Simulation summary

## Si0.5Ge0.5(100)-p(2×2) (clean, asymmetric-dimer model), C atom (bonded to H and 2 C; one of 5 alike) of intact adsorbed aniline, surface coverage 0.82 nm⁻²
PBEsol ΔSCF on r2SCAN+rVV10 geometries results
remark: one random arrangement of the alloy; less sure, as electrons probably drifted into a level that the hole pulls down
BE(C 1s) relative to E_vac of the surface prior to adsorption (single-line experimental calibration): 290.08 eV

## clean (0001) surface of cobalt, C atom (bonded to H, C and S, and to Co of the surface; one of 2 alike) of intact adsorbed thiophene, surface coverage 1.19 nm⁻²
PBEsol ΔSCF on r2SCAN+rVV10 geometries results
remark: its lab check passed, but had no case like this; at best metastable, as a reacted form is lower
C 1s core-level binding energy (CLBE, Fermi-level reference, aligned to one measured peak): 284.63 eV

## clean diamond(100) in the symmetric-dimer (2×1) structure, surface C atom (bonded to 3 C, and to C of the adsorbate; 0.1 Å above the adsorbate-free surface's top heavy atom; one of 3 alike) beside intact adsorbed acetylacetone (enol), surface coverage 0.99 nm⁻²
PBEsol ΔSCF on r2SCAN+rVV10 geometries results
remark: at best metastable, as a reacted form is lower
BE(C 1s) relative to E_vac of the surface prior to adsorption (single-line experimental calibration): 290.54 eV
C 1s CLS relative to the substrate component: -0.52 eV

## hydroxylated monoclinic ZrO2(-111), with 4.5 bridging OH per nm², C atom (bonded to H, N and C) of intact adsorbed pyrrole, coverage 0.75 per nm²
PBEsol ΔSCF on r2SCAN+rVV10 geometries results
remark: its lab check passed, but had no case like this
BE(C 1s) relative to E_vac of the surface prior to adsorption (single-line experimental calibration): 290.02 eV

## hydroxylated α-Al2O3(0001) slab carrying 15.3 bridging OH groups per square nanometer of surface, C atom (in a molecule with no bond to the surface; bonded to 3 H and Si; one of 3 alike) of intact adsorbed SiMe3(OEt), surface coverage 0.73 nm⁻²
HSE06 ΔSCF on r2SCAN+rVV10 geometries results
remark: its lab check passed, but had no case like this
BE(C 1s) relative to E_vac of the surface prior to adsorption (single-line experimental calibration): 289.01 eV

## pristine GaN(10-10), C atom (bonded to H and 2 C; C-C 1.38 to 1.41 Å) of intact adsorbed Pt(MeCp)Me3, surface coverage 1.01 nm⁻²
PBEsol ΔSCF on r2SCAN+rVV10 geometries results
remark: its lab check passed, but had no case like this; partly dissociated, with a bond stretched by over 18%; at best metastable, as a reacted form is lower
BE(C 1s) relative to E_vac of the surface prior to adsorption (single-line experimental calibration): 289.10 eV

## Ir(111) with a quarter monolayer of O adsorbed at fcc hollows in a (2×2) pattern, C atom (bonded to H and 2 C; one of 2 alike) of intact adsorbed (1,3-cyclohexadiene)(methylcyclopentadienyl)iridium, surface coverage 0.98 nm⁻²
r2SCAN ΔSCF on r2SCAN+rVV10 geometries results
remark: its lab check passed, but had no case like this; partly dissociated, with a bond stretched by over 18%; a bond of the surface opens
C 1s core-level binding energy (CLBE, Fermi-level reference, aligned to one measured peak): 283.15 eV

## bare β-Si3N4(0001), C atom (in C2H5Ga; bonded to 3 H and C) of reacted GaEt3 (split into C2H5Ga (on N) and 2 × C2H5 (on Si)), coverage 0.67 per nm²
HSE06 ΔSCF on r2SCAN+rVV10 geometries results
remark: its lab check passed, but had no case like this; the surface is metastable, as it has a lower form; other products may be lower
BE(C 1s) relative to E_vac of the surface prior to adsorption (single-line experimental calibration): 291.33 eV

## α-cristobalite SiO2(101) with 4.9 Q³ silanols/nm², C atom (in C9H17N2O3Zr; bonded to H, O and 2 C; one of 2 alike) of the adsorbed product of the step O-Zr(C5H5)(NMe2)2* + O3 → O-Zr(NMe2)2(C5H5O3)* (earlier: ZrCp(NMe2)3 binds at O-H and loses NMe2 as HNMe2), surface coverage 0.61 nm⁻²
HSE06 ΔSCF on r2SCAN+rVV10 geometries results
remark: its lab check passed, but had no case like this; the product may have lower forms
BE(C 1s) relative to E_vac of the surface prior to adsorption (single-line experimental calibration): 292.60 eV

## 2×1-reconstructed Si(100) slab with both atoms of every dimer singly F-terminated, C atom (bonded to 3 H and Al; one of 2 alike) of intact adsorbed AlMe2(OiPr), surface coverage 0.85 nm⁻²
PBEsol ΔSCF on r2SCAN+rVV10 geometries results
remark: its lab check passed, but had no case like this; at best metastable, as a reacted form is lower
BE(C 1s) relative to E_vac of the surface prior to adsorption (single-line experimental calibration): 289.69 eV

## clean, distorted cubic TaN(100) surface, C atom (bonded to H, C and S, and to Ta of the surface; one of 2 alike) of intact adsorbed thiophene, surface coverage 0.65 nm⁻²
PBEsol ΔSCF on r2SCAN+rVV10 geometries results
remark: its lab check passed, but had no case like this; the thin slab distorts; the surface is metastable, as it has a lower form; the slab is probably too thin, so it may be 0.4 eV off
C 1s core-level binding energy (CLBE, Fermi-level reference, aligned to one measured peak): 284.70 eV

## bare W(110), C atom (bonded to 2 H, O and C; one of 4 alike) of intact adsorbed Si(OEt)4, coverage 0.88 per nm²
r2SCAN ΔSCF on r2SCAN+rVV10 geometries results
remark: its lab check passed, but had no case like this; partly dissociated, with a bond stretched by over 18%; at best metastable, as a reacted form is lower
C 1s core-level binding energy (CLBE, Fermi-level reference, aligned to one measured peak): 286.55 eV

## clean monoclinic HfO2(001) surface, C atom (bonded to 3 H and Si; one of 3 alike) of intact adsorbed SiMe3Cl, surface coverage 0.95 nm⁻²
r2SCAN ΔSCF on r2SCAN+rVV10 geometries results
remark: its lab check passed, but had no case like this; the surface is metastable, as it has a lower form; at best metastable, as a reacted form is lower; a bond of the surface opens
BE(C 1s) relative to E_vac of the surface prior to adsorption (single-line experimental calibration): 290.37 eV

## clean (110) surface of molybdenum, C atom (bonded to 3 H and C; one of 4 alike) of intact adsorbed SiH2(NEt2)2, surface coverage 0.65 nm⁻²
RPBE ΔSCF on r2SCAN+rVV10 geometries results
remark: its lab check passed, but had no case like this; at best metastable, as a reacted form is lower
C 1s core-level binding energy (CLBE, Fermi-level reference, aligned to one measured peak): 284.76 eV

## bare Cu2O(111), C atom (in C5H8N2; bonded to 3 H and N; one of 2 alike) of reacted 1,3-dimethylimidazol-2-ylidene (turned into C5H8N2O (with O from the slab, with no bond to the surface)), coverage 0.81 per nm²
r2SCAN ΔSCF on r2SCAN+rVV10 geometries results
remark: its lab check passed, but had no case like this; another termination may be more stable; the surface is metastable, as it has a lower form; includes a rearrangement of the slab; other products may be lower
BE(C 1s) relative to E_vac of the surface prior to adsorption (single-line experimental calibration): 291.74 eV

## hydroxylated β-Ga2O3(010), with 5.8 terminal OH and 5.8 bridging OH per nm², C atom (in C2H6GaO; bonded to 3 H and O) of the adsorbed product of the step O-GaMe2* + N2O → O-GaMe(OMe)* + N2 (earlier: GaMe3 binds at O-H and loses Me as CH4), coverage 0.73 per nm²
HSE06 ΔSCF on r2SCAN+rVV10 geometries results
remark: its lab check passed, but had no case like this; the product may have lower forms
BE(C 1s) relative to E_vac of the surface prior to adsorption (single-line experimental calibration): 291.40 eV

## clean (111) surface of palladium, C atom (bonded to 3 H and N; one of 2 alike) of intact adsorbed SiMe3(NMe2), surface coverage 0.95 nm⁻²
PBEsol ΔSCF on r2SCAN+rVV10 geometries results
remark: its lab check passed, but had no case like this
C 1s core-level binding energy (CLBE, Fermi-level reference, aligned to one measured peak): 285.02 eV

## fluorinated wurtzite ZnO(10-10), with 11.9 F per nm², C atom (bonded to H and 2 O) of intact adsorbed HCOOH, coverage 0.75 per nm²
r2SCAN ΔSCF on r2SCAN+rVV10 geometries results
remark: its lab check passed, but had no case like this; the surface is metastable, as it has a lower form; at best metastable, as a reacted form is lower; less sure, as electrons probably drifted into a level that the hole pulls down
BE(C 1s) relative to E_vac of the surface prior to adsorption (single-line experimental calibration): 295.58 eV

## bare Cu(111), C atom (bonded to 3 H and N; one of 8 alike) of intact adsorbed Ge(NMe2)4, coverage 1.14 per nm²
RPBE ΔSCF on r2SCAN+rVV10 geometries results
remark: its lab check passed, but had no case like this; the hole is probably overscreened in this small cell
C 1s core-level binding energy (CLBE, Fermi-level reference, aligned to one measured peak): 285.79 eV

## clean (0001) surface of titanium, C atom (in C2H6N; bonded to 3 H and N) of reacted SiMe2(NMe2)2 (split into C4H10NSi (on Ti), 2 × H (on Ti) and C2H6N (on Ti)), surface coverage 0.84 nm⁻²
RPBE ΔSCF on r2SCAN+rVV10 geometries results
remark: its lab check passed, but had no case like this; other products may be lower
C 1s core-level binding energy (CLBE, Fermi-level reference, aligned to one measured peak): 285.63 eV

## amorphous InGaZnO4 surface at a coverage of 6.9 OH per nm², C atom (in a molecule with no bond to the surface; bonded to H, 2 C and Ru; one of 10 alike) of intact adsorbed RuCp2, surface coverage 0.86 nm⁻²
PBEsol ΔSCF on r2SCAN+rVV10 geometries results
remark: its lab check passed, but had no case like this; one small patch, and a learned potential made the glass; the surface is metastable, as it has a lower form
BE(C 1s) relative to E_vac of the surface prior to adsorption (single-line experimental calibration): 289.66 eV

## TiN(111) with a full NH adlayer extending the nitrogen sublattice, C atom (in C6H18N3Ti; bonded to 3 H and N; one of 2 alike) of the adsorbed product of the step N-Ti(NEtMe)3* + NH3 → N-Ti(NH2)(NEtMe)2* + HNEtMe (earlier: Ti(NEtMe)4 binds at N-H and loses NEtMe as HNEtMe), surface coverage 1.08 nm⁻²
PBEsol ΔSCF on r2SCAN+rVV10 geometries results
remark: its lab check passed, but had no case like this; an idealized termination; the product may have lower forms; the hole is probably overscreened in this small cell
C 1s core-level binding energy (CLBE, Fermi-level reference, aligned to one measured peak): 285.80 eV

## 1 ML H(fcc)/Ru(0001), C atom (in a molecule with no bond to the surface; bonded to 3 H and O; 3.7 Å above the adsorbate-free surface's top heavy atom; one of 3 alike) of intact adsorbed Hf(OMe)4, surface coverage 0.99 nm⁻²
r2SCAN ΔSCF on r2SCAN+rVV10 geometries results
remark: its lab check passed, but had no case like this; the hole is probably overscreened in this small cell
C 1s core-level binding energy (CLBE, Fermi-level reference, aligned to one measured peak): 285.97 eV

## hydroxylated bixbyite In2O3(111), with 3.4 bridging OH per nm², C atom (in C6H18N3Ti; bonded to 3 H and N; one of 6 alike) of the adsorbed product of the step O-H* + Ti(NMe2)4 → O-Ti(NMe2)3* + HNMe2, coverage 0.56 per nm²
r2SCAN ΔSCF on r2SCAN+rVV10 geometries results
remark: its lab check passed, but had no case like this; the product may have lower forms
BE(C 1s) relative to E_vac of the surface prior to adsorption (single-line experimental calibration): 289.80 eV